Cu (space group #225), Si_Cu-H_i pair, separated by 2.19 Å, 4 host atoms adjacent to both, 5 Cu around H, 108-site supercell | DFT (r2SCAN) | minimum H-Cu distance 1.65 Å